Computed values

According to r²SCAN+rVV10, rutile-type calcium bromide has an avg. Bader charge (Ca) of 1.58 e and an avg. Bader charge (Br) of -0.79 e.